{"compound": "amorphous InGaZnO4 of low density (5.24 g/cm³)", "system": "Zn atom (bonded to 3 O and 1 H; to 4 O without the defect; 1.81 Å from the defect) at an O vacancy holding two H (charge +2; as one H on metal and a hydroxyl; the missing O was bonded to 1 In, 1 Ga and 1 Zn; nearest metals Ga at 1.6 Å, Zn at 2.0 Å, Zn at 3.0 Å, In at 3.0 Å and In at 3.6 Å)", "method": "DFT-r2SCAN", "remark": "such values missed their lab check; a learned potential made the glass", "quadrupole coupling C_Q of ⁶⁷Zn [MHz]": 28.6, "field-gradient asymmetry η": 0.52}